[DFT-r2SCAN] tetragonal Ni-Ru-Ir-Pt compound NiRuIrPt [P4mm]: C_abs/V of a small sphere in water (400–700 nm) = 7.7 μm²/μm³, C_abs/V of a small sphere in water (700–1350 nm) = 1.8 μm²/μm³
[DFT-r2SCAN] cubic Ba2InZrO6 (barium indium zirconium oxide) [Fm-3m]: O atomic magnetic moment μ(O) = 0.17 Bohr magnetons
[DFT-r2SCAN] monoclinic Sn3Zn3Cu6Se4S8 [Cm]: compression modulus = 73 GPa
[DFT-r2SCAN] orthorhombic BeHgPO4 [Pna21]: V_zz(Be) = 0.10 ×10²¹ V/m², electric field gradient asymmetry η at the beryllium nucleus = 0.31, abs(C_Q) for Be = 0.126 MHz, maximum beryllium nuclear quadrupole resonance (NQR) frequency = 0.064 MHz, V_zz(P) = 0.99 ×10²¹ V/m², electric field gradient asymmetry η at the phosphorus nucleus = 0.43
[DFT-r2SCAN] rhombohedral Sc-Pd-Au compound Sc4Pd3Au [R-3m]: shortest Sc–Pd distance = 2.80 Å, shortest Sc–Au distance = 2.89 Å
[r2SCAN+rVV10] monoclinic BiRbGeS4 [P21/c]: computed bandgap = 2.1 eV [experiment: BiRbGeS4 (monoclinic): band gap = 2.23 eV]
[DFT-r2SCAN] orthorhombic Sr-Pd-Sn compound Sr2Pd4Sn3 [Cmce]: CIELAB lightness L* = 79, CIE a* = 3, CIELAB b* = 13, C*_ab = 13
[DFT-r2SCAN] orthorhombic Zr3PdS (zirconium palladium sulfide) [Cmcm]: Zr 4d electron count per atom (filled states) = 3.1, band center ε_4d − E_F of occupied Zr states = -2.33 eV, Pd 4d electron count per atom (filled states) = 9.1, band center ε_4d − E_F of occupied Pd states = -3.98 eV, S 3p electron count per atom (filled states) = 4.4, band center ε_3p − E_F of occupied S states = -6.13 eV
[DFT-r2SCAN] orthorhombic InSn2S4 (indium tin sulfide) [Cmmm]: ε_2^inter(3 eV) = 10, ε_2^inter(5 eV) = 9.6
[DFT-r2SCAN] tetragonal Ru-Pt compound Ru2Pt [I4/mmm]: first-neighbor distance r(Ru–Ru) = 2.58 Å, first-neighbor distance r(Pt–Pt) = 2.70 Å
[DFT-r2SCAN] ScP2O7 [P21]: average net Bader charge per Sc atom = 2.24 e, average net Bader charge per P atom = 3.90 e, average net Bader charge per O atom = -1.43 e
[DFT-r2SCAN] Sr3AgAu3 [C2/m]: compression modulus = 46 GPa
[DFT-r2SCAN] orthorhombic La-Rh-Al compound La2Rh3Al5 [Ibam]: unscreened plasma frequency = 2.34 eV, root mean square (RMS) electron velocity on the Fermi surface = 2.65 ×10⁵ m/s, ρ_0 × λ = 26.0 ×10⁻¹⁶ Ω m², minimum plasma frequency = 1.97 eV, maximum plasma energy ħω_p = 2.55 eV, ρ × λ (best axis) = 21.7 ×10⁻¹⁶ Ω m²
[DFT-r2SCAN] orthorhombic KPdZrF7 (potassium palladium zirconium fluoride) [Pnna]: F 2p electron count per atom (filled states) = 5.6, occupied F 2p band centre relative to the VBM = -3.56 eV
[DFT-r2SCAN] monoclinic MgI2O6 [P21]: mean atoms-in-molecules (AIM) basin volume for Mg = 4.7 Å^3, mean atoms-in-molecules (AIM) basin volume for I = 16.6 Å^3, mean atoms-in-molecules (AIM) basin volume for O = 16.1 Å^3
[DFT-r2SCAN] KTl(BH4)2 [R-3m]: ΔE(VB1–VB2) = 0.95 eV
[DFT-r2SCAN] ZrTi2Si [Cmcm]: ε_2^inter(0.5 eV) = 44, ε_2^inter(0.75 eV) = 32, ε_2^inter(1 eV) = 30, ε_2^inter(1.25 eV) = 29, ε_2^inter(1.5 eV) = 31, ε_2^inter(2 eV) = 18
[DFT-r2SCAN] orthorhombic Sc2Rh5Sb (scandium rhodium antimonide) [Pbam]: average interband ε₂ between 800 and 2500 nm = 32
[DFT-r2SCAN] monoclinic Fe2ZrYGe2C [Cm]: DOS at E_F = 0.33 per eV per atom
[r2SCAN+rVV10] monoclinic Zr4SiTe5 [C2/m]: mean atoms-in-molecules (AIM) basin volume for Zr = 15.2 Å^3, mean atoms-in-molecules (AIM) basin volume for Si = 26.4 Å^3, mean atoms-in-molecules (AIM) basin volume for Te = 36.8 Å^3
[r2SCAN+rVV10] orthorhombic Rb6H4Se [Cmcm]: average volume per atom = 30 A^3/atom
[r2SCAN+rVV10] orthorhombic Cs2FeTe2 (cesium iron telluride) [Ibam]: Te 5p electron count per atom (filled states) = 5.1, occupied Te 5p band centre relative to the VBM = -2.05 eV
[DFT-r2SCAN] Ca3Ag7Ga4 [C2/m]: E_form = -0.3 eV/atom
[DFT-r2SCAN] BaAu2As2 [P21/m]: DOS at E_F = 0.41 per eV per atom
[r2SCAN shifted to the HSE06 gap] triclinic SrZnF6 (strontium zinc fluoride) [P-1]: computed blueshift of the absorption onset from the bandgap = 0.13 eV, direct optical absorption onset E_onset at 10 μm⁻¹ = 2.42 eV, coefficient of direct absorption for 589 nm light = 0.00 per μm, ideal solar cell efficiency η (thickness L = 0.5 μm, direct absorption) = 14.5 %
[DFT-r2SCAN] tetragonal V-Cr-Mn compound VCrMn2 [P4/mmm]: average net Bader charge per V atom = 0.57 e, average net Bader charge per Cr atom = 0.12 e, average net Bader charge per Mn atom = -0.34 e
[r2SCAN shifted to the HSE06 gap] rhombohedral Na2PbHf3O8 (sodium lead hafnium oxide) [R3m]: static refractive index n(0) = 1.94, ε_∞ = 3.75, index of refraction at 589 nm = 1.98, birefringence in the long-wavelength limit = 0.108, birefringence at 589 nm = 0.115, constringence = 31
[r2SCAN+rVV10] trigonal SrUHfS6 (strontium uranium hafnium sulfide) [P-31c]: E_form = -1.7 eV/atom
[DFT-r2SCAN] Ca2AgZn2 [C2/c]: first-neighbor distance r(Zn–Zn) = 2.63 Å, shortest Ag–Zn distance = 2.67 Å, shortest Ca–Zn distance = 3.11 Å
[DFT-r2SCAN] orthorhombic La-Pt-Zn compound La5PtZn2 [Pbam]: DOS at E_F with SOC = 0.90 per eV per atom, cohesive energy including spin-orbit coupling = 3.88 eV/atom
[r2SCAN+U] Ba2Ni2ClF7 [P21/m]: E_form = -3.1 eV/atom
[DFT-r2SCAN] orthorhombic Nb-V-Cr compound NbVCr [Imma]: Nb 4d electron count per atom (filled states) = 4.2, band center ε_4d − E_F of occupied Nb states = -1.98 eV, V 3d electron count per atom (filled states) = 3.9, band center ε_3d − E_F of occupied V states = -1.68 eV, Cr 3d electron count per atom (filled states) = 5.2, band center ε_3d − E_F of occupied Cr states = -1.76 eV